First-principles data

Task: estimate the TM result for D019 Co3W (P63/mmc) (AFM, alternating (0001) planes) (remark: doubtful: it includes the strain energy of another functional's geometry).
Answer: energy relative to the ferromagnetically initialized state 15.40 meV per Co atom

Task: estimate the HSE result for BaO2Sr (P-3m1).
Answer: volume per atom 18.6 A^3/atom

Task: estimate the vdW-DF-cx result for Y2Ru3RhB4C2 (C222) (remark: doubtful: the average over energy may be far from the value at the Fermi level itself, and can even change the other way).
Answer: average DOS within approximately ±0.4 eV of the Fermi level 0.693 states/eV per atom

Task: estimate the GGA-PBEsol result for CuFeNb3 (Fmmm).
Answer: volume per atom 15.5 A^3/atom

Task: estimate the PET-OMat-S (machine-learned potential) result for AgCdLiSe4Si (I-4).
Answer: heat of formation -0.60 eV atom⁻¹

Task: estimate the rev-vdW-DF2 result for Nb2ZrSeTe5 (P3m1) (+2.4% biaxial strain in the (0001) plane, other dimensions held) (remark: doubtful).
Answer: strain energy 10.87 meV/atom

Task: estimate the HSE result for BaAgAsS4 (I-4).
Answer: heat of formation -0.74 eV atom⁻¹

Task: estimate the GGA-PBEsol result for Cu2In2SSe2Te (P1).
Answer: heat of formation -0.37 eV atom⁻¹

Q: What does PBEsol+SOC give for EuRh2 (Fd-3m)?
A: The computed energy band gap is 0.00 eV.

Task: estimate the rev-vdW-DF2 result for Te2V (P63mc) ((0001) biaxial strain, ε = +2.25%).
Answer: computed energy band gap 0.00 eV

Q: What does r2SCANh give for phenanthrene (C14H10) (at p = 3 GPa)?
A: The computed energy band gap is 3.26 eV.

Q: What does MS0 give for S2Se2Sn5Te (R3m) (at p = 0.5 GPa) (remark: doubtful: the cell may not be fully relaxed)?
A: The volume per atom is 26.6 A^3/atom.

Q: What does r²SCAN give for Mn2Zn3Zr (P4/mmm) ((001) biaxial strain, ε = -1%)?
A: The magnetic moment is 0.00 μ_B/atom.

Task: estimate the HSE result for HgMg2Te5Zn2 (R3m).
Answer: computed energy band gap 1.42 eV

Task: estimate the r²SCAN result for Al2LaLuO6 (P-3m1).
Answer: effective mass of electrons 0.40 m_e

Task: estimate the LDA (VWN) result for As4GeSTe6 (P-3m1).
Answer: computed energy band gap 0.30 eV

Task: estimate the MACE-MPA-0 (machine-learned potential) result for BaPtTeS6 (P312).
Answer: shear modulus (VRH average) 8.69 GPa, Young's modulus (Voigt–Reuss–Hill average) 24.23 GPa, C11 61.92 GPa, C12 42.37 GPa, C13 28.90 GPa and C33 38.80 GPa

Task: estimate the PBEsol+DMFT result for CoIn8 (P-62m).
Answer: maximum PM-phase persistent d-shell moment 0.207 Bohr magnetons, largest instantaneous d-electron local moment 1.382 Bohr magnetons and effective mass enhancement 1.184

Task: estimate the r²SCAN result for BaCaCo2O8 (C2).
Answer: volume per atom 13.7 A^3/atom

Task: estimate the MS-PBEl result for HfTa3V4 (Cmmm).
Answer: average DOS within approximately ±0.2 eV of the Fermi level 1.815 states/eV per atom

Task: estimate the GGA-PBEsol result for CdCu2HfSe4 (Ama2).
Answer: heat of formation -0.49 eV atom⁻¹

Q: What does LAK give for Pb3Cd2Se5 (R-3m)?
A: The computed smallest direct gap is 1.232 eV.

Q: What does GGA-PBEsol give for Cu7Pd3 (C2/m)?
A: The bulk modulus B0 is 179 GPa.

Task: estimate the GGA-PBEsol result for AuCuNi2Sn4 (P-3m1) (remark: without LO-TO splitting).
Answer: highest optical phonon frequency at Γ 241 cm⁻¹